Simulation summary

Crystal, Space group, Theory, Remark, Formation energy referenced to the C2/m phases of Li5SbO5 and Na5SbO5 [meV/atom]
Li2Na3O5Sb, No. 8, PBEsol+D3, doubtful: it includes the strain energy of another functional's geometry, 35.86